Calculated properties

Task: estimate the r2SCAN+D3(BJ) result for 2H-tantalum disulfide (space group P63/mmc, hexagonal) (+1.5% uniaxial strain along [1-100]).
Answer: N(E) within ~0.2 eV of E_F 0.770 states/eV per atom, ΔE vs. the undeformed cell 2.438 meV per atom and σ (uniaxial, tension positive) 2.776 GPa

Task: estimate the AM05 result for C15 CaAl2.
Answer: N(E) within ~0.2 eV of E_F 0.472 states/eV per atom

Task: estimate the PBEsol result for RbAgSb2S4 (space group C2).
Answer: enthalpy of formation -0.41 eV atom⁻¹

Q: What does HSE12s give for Zr2Ti2CoIrSi4 (space group C222, orthorhombic)?
A: The calculated band gap E_g is 0.00 eV.

Task: estimate the PBEsol result for Na2Sc2SeTe3 (space group C2, monoclinic) (on the lattice of Na2Ga2SeTe3) (remark: without LO-TO splitting).
Answer: highest Γ-point phonon frequency 297 cm⁻¹

Q: What does PBEsol give for LaAgOSe (space group P4/nmm) (-2% uniaxial strain along [001])?
A: The mean atomic volume is 19.0 Å³/atom.

Q: What does r2SCAN give for CrPdNi4 (space group F-43m, cubic) (remark: not the ground state)?
A: The mean atomic volume is 12.1 Å³/atom.

Task: estimate the r2SCAN result for Rh2CuAl (space group Fm-3m).
Answer: calculated band gap E_g 0.00 eV

Task: estimate the PBEsol on HSE06 bands + spin-orbit coupling result for LiBiS2 (space group R-3m, rhombohedral) (+0.75% biaxial strain in the (0001) plane).
Answer: mean mobility of electrons over crystal directions at 300 K 63.89 cm²/Vs, mean electron mobility in the plane of strain at 300 K 85.93 cm²/Vs and 300 K electron mobility, perpendicular to the plane of strain 19.82 cm²/Vs

Task: estimate the PBEsol result for TiSi2Se6 (space group P-31m).
Answer: elastic stiffness constant C33 113.9 GPa, elastic stiffness constant C44 46.86 GPa, Poisson's ratio (Hill) 0.294, longitudinal wave velocity of the polycrystalline aggregate 5.164 km s⁻¹, polycrystalline transverse sound velocity 2.791 km s⁻¹ and Debye temperature from elastic wave velocities 340.9 K

Q: What does PBEsol give for CaInGaTe4 (space group I-4, tetragonal)?
A: The Debye temperature from elastic wave velocities is 146.3 K.

Task: estimate the r2SCAN result for CaNiC (space group P42/mmc, tetragonal).
Answer: N(E) within ~0.2 eV of E_F 0.380 states/eV per atom, Hill-averaged shear modulus G_H 47.10 GPa, isotropic Young's modulus in the Voigt–Reuss–Hill (VRH) scheme 122.4 GPa, elastic stiffness constant C11 300.1 GPa, elastic stiffness constant C12 28.93 GPa and elastic stiffness constant C13 45.37 GPa

Task: estimate the SCAN0 result for KSbSe2 (space group R-3m, rhombohedral).
Answer: calculated band gap E_g 2.00 eV

Q: What does HSE06 give for Ag3Tl2BiO6 (space group C2/m) (-0.8% biaxial strain in the (100) plane)?
A: The mean atomic volume is 16.8 Å³/atom.

Q: What does rVV10 give for CaSnBr4 (space group C2/m, monoclinic)?
A: The calculated band gap E_g is 2.36 eV.

Q: What does r2SCAN give for Cs2SnCl2I2 (space group I4/mmm, tetragonal) (-0.8% biaxial strain in the (100) plane)?
A: The lowest optical-branch frequency at the BZ center (negative for an imaginary mode) is -69.11 cm⁻¹.

Q: What does TPSSh give for LaHf2NbO8 (space group I-4)?
A: The calculated band gap E_g is 4.62 eV.

Experiment gives SnS2 (P-3m1) a formation enthalpy of -40 kcal/mol (298 K).
Task: estimate the rVV10 result for tin disulfide (space group P21, monoclinic).
Answer: enthalpy of formation -0.35 eV atom⁻¹

Q: What does r2SCAN give for InGa2Al2As5 (space group I-4m2) (-1.5% uniaxial strain along [110]) (remark: without LO-TO splitting)?
A: The highest Γ-point phonon frequency is 387 cm⁻¹.

Q: What does WC give for CaAuSi3 (space group I4mm, tetragonal)?
A: The enthalpy of formation is -0.40 eV atom⁻¹.

Q: What does r2SCAN give for YRu2Ge2 (space group I4/mmm, tetragonal)?
A: The (ρλ)_c is 10.82 10⁻¹⁶ Ω m².

Q: What does r2SCAN give for MoCrN (space group P4/nmm, tetragonal) (remark: without LO-TO splitting)?
A: The highest Γ-point phonon frequency is 560 cm⁻¹.

Task: estimate the MACE-MPA-0 (machine-learned potential) result for Ga2AlAs2Sb5 (space group R3m, rhombohedral) (remark: without LO-TO splitting).
Answer: highest Γ-point phonon frequency 263 cm⁻¹

Measurements on LiIO3 (P63) find a = 5.481 Å and a density of 4.49 g/cm³.
Task: estimate the r2SCAN result for lithium iodate (space group P63, hexagonal).
Answer: lattice parameter a 5.476 Å, cell length c 5.143 Å, mass per unit volume 4.521 g/cc and average nearest-neighbor distance ⟨d_NN⟩ 1.864 Å

Q: What does PBEsol give for RbK3Na2Sb2 (space group P3m1)?
A: The enthalpy of formation is -0.43 eV atom⁻¹.

Q: What does HSE06 give for Ba3Mg2CdO6 (space group C2, monoclinic)?
A: The enthalpy of formation is -2.36 eV atom⁻¹.

Q: What does HSE06 give for PbSi4C5 (space group Imm2, orthorhombic)?
A: The mean atomic volume is 11.5 Å³/atom.

Task: estimate the TM result for ScAgCd2 (space group Fm-3m, cubic) (+1.6% biaxial strain in the (111) plane).
Answer: mean atomic volume 19.7 Å³/atom

Q: What does PBEsol give for Hf2NbIn (space group P4/mmm, tetragonal) (remark: without LO-TO splitting)?
A: The highest Γ-point phonon frequency is 181 cm⁻¹.

Task: estimate the PBEsol result for Y3TeS2 (space group P-3m1).
Answer: (ρλ)_c 20.99 10⁻¹⁶ Ω m²

Q: What does r2SCAN give for In3Ga2As5 (space group R3m)?
A: The mean atomic volume is 26.2 Å³/atom.

Q: What does r2SCAN give for Zr2MnCo6Sn3 (space group Immm, orthorhombic)?
A: The lowest optical-branch frequency at the BZ center (negative for an imaginary mode) is 110.6 cm⁻¹.